single Au atom adsorbed on Mo(211)
functional: r²SCAN+rVV10
remark: the slab's magnetism may be an artefact
distance to the nearest Mo atom (at the easiest hop's saddle): 2.71 Å
height above the clean surface's outermost atom (at the easiest hop's saddle): 1.48 Å
Bader charge (at the easiest hop's saddle): -0.65 e
magnitude of its Hirshfeld spin moment (at the easiest hop's saddle): 0.01 μB